## MgWN₂ (space group No. 160), (112̄0) facet
r²SCAN+rVV10 results
surface energy: 3.8 J/m²